{"formula": "hexagonal YTh6Au3", "sg": "P6_3mc, no. 186", "xc": "DFT-r2SCAN", "formation energy [eV per atom]": -0.40}
{"formula": "orthorhombic Cs2NbVBr6", "sg": "Pmm2, no. 25", "xc": "r2SCAN+U+rVV10", "formation energy [eV per atom]": -1.48}
{"formula": "orthorhombic ErPdGe", "sg": "Imm2, no. 44", "xc": "DFT-PBE", "formation energy [eV per atom]": -0.97}
{"formula": "orthorhombic Cs2BaF4", "sg": "Pbam, no. 55", "xc": "DFT-HSE06", "formation energy [eV per atom]": -3.25}